hexagonal WVSe2Te2 in P-6m2, #187 by vdW-DF-cx → computed bandgap energy 0.00 eV
orthorhombic InBP2 in Pmc21, #26 by M06-2X → computed Eg^dir 3.163 eV
NbV2CN2 in Amm2 by optB86b-vdW → density of states N(E) averaged over approximately EF ± 0.2 eV 0.597 states/eV per atom
triclinic Ag4S3O3 in P1, #1, +2% isotropic strain within the (100) plane by r2SCAN → strain energy per atom 3.119 meV per atom, direction-averaged in-plane stress σip (positive for tension) 1.511 GPa
trigonal WZrS3Te in P3m1, #156 by vdW-DF2 → frequency of the lowest Γ-point optical mode (negative values denote imaginary frequencies) 14.92 cm^-1
monoclinic AlRhBr6 in C2, #5, with the lattice vectors of RhAlCl6 by r2SCAN+D3(BJ) (remark: without LO-TO splitting) → highest Γ-point phonon frequency 353 cm^-1
monoclinic NiSiS3 in C2/m, #12 by r2SCAN+rVV10 → volume per atom 19.6 Å³/atom
hexagonal GaPtHf in P-6m2, #187 by r2SCAN → density ρ 14.56 g/cm3, mean NN distance 2.679 Å, cell parameter a 4.401 Å, cell parameter along the c axis 3.013 Å, average of the 3 shortest interatomic distances from the Pt site 2.541 Å
rhombohedral PdCo3Si4 in R3, #146 by LDA → volume per atom 11.2 Å³/atom
orthorhombic ZnCa3O4 in Cmmm, #65 by PBEsol → frequency of the lowest Γ-point optical mode (negative values denote imaginary frequencies) -42.38 cm^-1, average electronic part of the relative permittivity 4.262, long-wavelength refractive index n∞ averaged over polarisation directions 2.064
monoclinic CdAgCuSiS2Te2 in C2, #5 by HISS → computed bandgap energy 1.43 eV
ZnHg3Se2STe in Pm by r2SCAN → density ρ 7.248 g/cm3, mean NN distance 2.545 Å, cell parameter a 7.014 Å, b 4.271 Å, cell parameter along the c axis 7.532 Å, cell angle beta (conventional cell) 90.63 degrees